DFT results

trigonal Te (10-10)/cubic GaN (100)
functional: r2SCAN+rVV10 with HSE06 band edges
valence offset (film less substrate): 1.80 eV
conduction offset (film less substrate): -0.789 eV

P-4m2 InGaSb2(112) [zincblende (110)] on Ia-3 Y2O3(110)
functional: r2SCAN+rVV10 with HSE06 band edges
valence offset (film less substrate): 3.11 eV
conduction offset (film less substrate): -2.46 eV

ZnBe3Te4 (I-42m)
functional: r²SCAN
shear modulus: 37 GPa
Young's modulus: 91 GPa

Li on Ge(111)
functional: r2SCAN with HSE06 band edges
electron barrier: 0.457 eV
hole barrier: 0.195 eV

Fe8Co2Ga (C2/m), (20-1)-oriented surface
functional: r²SCAN
work function: 4.6 eV

Pmc21 ScAlN2(100) [wurtzite (11-20)] on P-3m1 SrMg2Bi2(10-11)
functional: r2SCAN+rVV10 with HSE06 band edges
valence offset (film less substrate): -1.44 eV
conduction offset (film less substrate): 2.21 eV

SiC (110) [F-43m]/cubic SnTe (110), lattice match 2
functional: r2SCAN+rVV10 with HSE06 band edges
valence offset (film less substrate): -2.01 eV
conduction offset (film less substrate): -0.0387 eV

orthorhombic Ag2BaSnSe4 (100)/cubic Rb3AuO (110) stack
functional: r2SCAN+rVV10
work of separation: 0.480 J/m²
shortest distance across: 1.82 Å
interface dipole: 3.11 eV

cubic Rb2PtCl6 (111)/cubic Ge (111)
functional: r2SCAN+rVV10 with HSE06 band edges
valence offset (film less substrate): -2.05 eV
conduction offset (film less substrate): 0.289 eV

cubic BaTe (100)/rock-salt TbN (100) stack
functional: r2SCAN+rVV10
work of separation: 0.495 J/m²
shortest distance across: 3.32 Å
interface dipole: -0.00252 eV

trigonal CaMg2Bi2 (0001)/double perovskite Ca3WO6 (001) stack
functional: r2SCAN+rVV10
work of separation: 1.36 J/m²
shortest distance across: 1.93 Å
interface dipole: 1.85 eV

PtTeS on ZrSe2
functional: r2SCAN+rVV10 with HSE06 band edges
electron barrier from the lower sheet into the upper: -0.286 eV

orthorhombic Pb3O4 (100) contacted by α-Ta (100)
functional: r2SCAN+rVV10 with HSE06 band edges
remark: this method failed a lab check: a barrier's change between two metals on one substrate
electron barrier: 0.265 eV
hole barrier: 1.48 eV

MoS2/Mo0.75W0.25Te2 vdW heterojunction
functional: r2SCAN+rVV10 with HSE06 band edges
electron barrier from the lower sheet into the upper: -0.436 eV

monoclinic Sc2Si2O7 (110) contacted by tetragonal Sn (101)
functional: r2SCAN+rVV10 with HSE06 band edges
remark: this method failed a lab check: a barrier's change between two metals on one substrate
electron barrier: 1.98 eV
hole barrier: 4.41 eV

Rh (001) deposited on Li3PO4 (110) (lithiophosphate type)
functional: r2SCAN+rVV10
remark: this method failed a lab check: a work of adhesion's change between two substrates
work of separation: 0.620 J/m²
work of adhesion (at most twice the metal's surface energy): 0.618 J/m²
contact angle: 143 degrees

BiITe/PtSSe vdW heterojunction
functional: r2SCAN+rVV10
binding energy: 13.2 meV/Å²
spacing: 3.59 Å
interface dipole: -0.0679 eV

hexagonal BaAg5 (10-10)/anti-ThCr2Si2-type Gd2BiO2 (103) stack
functional: r2SCAN+rVV10
work of separation: 1.04 J/m²
shortest distance across: 2.44 Å
contact potential: 0.536 eV

α-ThSiO4 (100)/cubic CdTe (110)
functional: r2SCAN+rVV10 with HSE06 band edges
valence offset (film less substrate): -3.14 eV
conduction offset (film less substrate): 2.37 eV

cubic NbN (100)/tetragonal SnF4 (001) stack
functional: r2SCAN+rVV10
remark: this method failed a lab check: work of separation
work of separation: 1.95 J/m²

P-6m2 TaN(10-10) on R-3m LaCuO2(01-12), fit 2
functional: r2SCAN+rVV10 with HSE06 band edges
remark: this method failed a lab check: a barrier's change between two metals on one substrate
electron barrier: 2.37 eV
hole barrier: 1.45 eV

WC-type MoP (10-10)/orthorhombic BaSiO3 (001) stack
functional: r2SCAN+rVV10
shortest distance across: 1.64 Å
interface dipole: 1.82 eV

R-3m PtCoO2(0001) on R-3m Ba3As2O8(0001), fit 2
functional: r2SCAN+rVV10
shortest distance across: 2.06 Å
interface dipole: 3.12 eV

HfTi2N2 (Immm)
functional: r²SCAN
density: 8.16 g/cm³
energy above competing phases: -17 meV/atom
cohesive energy: 6.74 eV/atom
states at Fermi level: 0.40 per eV per atom

Pt3Ni electrode on amorphous HfO2
functional: r²SCAN
remark: a learned potential made the glass; this method failed a lab check: effective work function on HfO₂
effective work function: 4.97 eV

W (110) deposited on HfN (001) (rock salt type)
functional: r2SCAN+rVV10
work of separation: 3.93 J/m²
work of adhesion (at most twice the metal's surface energy): 3.93 J/m²
contact angle: 89.8 degrees
spacing: 2.34 Å

trigonal La2O3 (0001)/tetragonal TlInSe2 (100) stack, lattice match 2
functional: r2SCAN+rVV10
work of separation: 0.562 J/m²
shortest distance across: 2.50 Å
interface dipole: -1.21 eV

P63/mmc MoSe2(0001) on R-3m GeSb2Te4(0001)
functional: r2SCAN+rVV10
work of separation: 0.284 J/m²
shortest distance across: 3.65 Å
interface dipole: 0.0389 eV

GaN/amorphous Al0.9B0.1O0.6N0.6 interface
functional: r2SCAN with hybrid band edges
remark: a learned potential made the glass
hole barrier: 0.0390 eV

TiSi2 (010) [Cmcm]/rhombohedral CdCN2 (01-12) stack
functional: r2SCAN+rVV10
remark: this method failed a lab check: work of separation
work of separation: 1.53 J/m²

P21/m ZrS3(001) on P21/c TaON(100)
functional: r2SCAN+rVV10 with HSE06 band edges
valence offset (film less substrate): 0.941 eV
conduction offset (film less substrate): -0.170 eV

cubic ZnSe (110)/orthorhombic Bi2SiO5 (100) stack
functional: r2SCAN+rVV10
shortest distance across: 1.95 Å
interface dipole: 0.613 eV